Task: estimate the r2SCAN+rVV10 result for Bi₂GeS₄ (R3̄m, No. 166).
Answer: volume 24 Å³/atom

Q: What does GGA-PBEsol give for a (101̄0)-oriented surface of Bi₆IrO₁₂ (R3̄, No. 148)?
A: The surface energy is 0.4 J/m2.

Q: What does r²SCAN give for ZnInAsTe (R3m)?
A: The electronic permittivity by r2SCAN is 10.18.

Task: estimate the at 0 K, r2SCAN result for Ho₄CdS₇ (Cm, No. 8).
Answer: largest clamped Pockels coefficient r 1.83 pm/V, largest clamped n³r over the permittivity along the field 1.47 pm/V and clamped n³r in the best direction 30.5 pm/V

Q: What does r²SCAN give for a (100)-oriented surface of Cu₅Zn₂Ge (Pm, No. 6)?
A: The surface energy is 1.1 J/m2.

Q: What does r²SCAN give for AuScS₂ (R3̄m, No. 166)?
A: The energy of formation is -1.4 eV/atom.

Task: estimate the Boltzmann equation in PBEsol result for In₂Te₂Se (Cc, No. 9) (temperature: 300).
Answer: mean lattice thermal conductivity at 300 K by the Boltzmann equation in PBEsol 1.19 W/(m K), lattice thermal conductivity in its worst direction at 300 K by the Boltzmann equation in PBEsol 0.85 W/(m K), ratio of the best direction's lattice thermal conductivity to the worst's at 300 K by the Boltzmann equation in PBEsol 1.77, mean width of the phonons, as a share of their frequency, at 300 K by the Boltzmann equation in PBEsol 2.51 % and share of the lattice thermal conductivity that is tunnelling between modes at 300 K by the Boltzmann equation in PBEsol 6.53 %

Task: estimate the r2SCAN+rVV10 result for ordered Mg₀.₂₅Hg₀.₅Zn₀.₂₅S (I4̄, No. 82).
Answer: lattice thermal conductivity along a at 300 K by the Boltzmann equation in r2SCAN 0.87 W/(m K), lattice thermal conductivity along b at 300 K by the Boltzmann equation in r2SCAN 0.87 W/(m K), lattice thermal conductivity along c at 300 K by the Boltzmann equation in r2SCAN 0.82 W/(m K), free path beyond which half of the heat is carried at 300 K by the Boltzmann equation in r2SCAN 12.6 nm, mean lattice thermal conductivity with one isotope of each element at 300 K by the Boltzmann equation in r2SCAN 0.86 W/(m K) and share of the heat-carrying phonons' scattering that is by four-phonon collisions at 300 K by the Boltzmann equation in r2SCAN 37.3 %